## c-[C(C)CHCHC(CC)CHCH]* + O* → c-[C(C)CCHC(CC)CHCH]* + OH* on Ru(0001)
r2SCAN+rVV10//rev-vdW-DF2 results
remark: not checked against measurements
reaction energy relative to isolated adsorbed species, without coadsorbate interactions: 1.15 eV

## bare W(110), reaction Ru(tmm)(CO)3 → Ru(tmm)(CO)2* + CO* (Ru(tmm)(CO)3 = tricarbonyl(trimethylenemethane)ruthenium) at a full inhibitor layer of 3-hexyne (bound by hexyne → C6H9* + ½ H2; 3.4 per nm²), 1.48 nm² cell
optB88-vdW//r2SCAN+rVV10 results
remark: not checked against measurements
ΔE_r for forming the adsorbed products from the non-interacting reactants: -0.01 eV

## the reaction COOH* → CO2* + H* on Mo(111)
optB88-vdW//rev-vdW-DF2 results
remark: not checked against measurements
reaction energy relative to isolated adsorbed species, without coadsorbate interactions: -1.09 eV

## Al(CH₃CH(CH₂)CH₃)2Cl → Al(CH₃CH(CH₂)CH₃)Cl + CH₃CH(CH₂)CH₃ (all species adsorbed, NiAl(110), Al/Ni termination)
r2SCAN+rVV10//rev-vdW-DF2 results
remark: this method puts whole depositions too far uphill
reaction energy relative to isolated adsorbed species, without coadsorbate interactions: -0.02 eV

## SiH* dissociation to H* and Si* on the Ni(111) surface
r2SCAN+rVV10//rev-vdW-DF2 results
remark: not checked against measurements
reaction energy relative to isolated adsorbed species, without coadsorbate interactions: -0.13 eV

## elementary step Si₂Cl₆* + * → SiCl₂SiCl₃* + Cl* on NbSi₂(101̄2) with Si termination
r2SCAN+rVV10//rev-vdW-DF2 results
remark: not checked against measurements
reaction energy relative to isolated adsorbed species, without coadsorbate interactions: -1.31 eV

## elementary step CH₃NH* → CH₂NH* + H* on the N-terminated (101̄1) surface of ε-phase TaN
rev-vdW-DF2 results
remark: not checked against measurements
reaction energy relative to isolated adsorbed species, without coadsorbate interactions: -0.88 eV

## loss of the CH₃NC(CH₃)NCH₂ ligand from Rh(CH₃NC(CH₃)NCH₂)* to the Rh(111) surface, leaving Rh*
RPBE//rev-vdW-DF2 results
remark: this method puts whole depositions too far uphill
reaction energy relative to isolated adsorbed species, without coadsorbate interactions: -0.20 eV